Task: estimate the DFT (r2SCAN) result for RbCs$_{3}$KF$_{5}$ in No. 8.
Answer: average distance d$_{avg}$ from K to the 6 nearest atoms 2.759 angstrom and average distance d$_{avg}$ from Cs to the 6 nearest atoms 2.973 angstrom

Q: What does DFT (PBEsol) give for YRbO$_{2}$ in No. 166?
A: The atomic volume is 19 Å³ per atom.

Task: estimate the DFT-LDA result for ZrTiN$_{2}$O in No. 12 (remark: doubtful: it includes the strain energy of another functional's geometry).
Answer: formation enthalpy -2.4 eV atom⁻¹

Q: What does DFT (r2SCAN) give for V3GaC2 in P63/mmc?
A: The atomic volume is 11 Å³ per atom.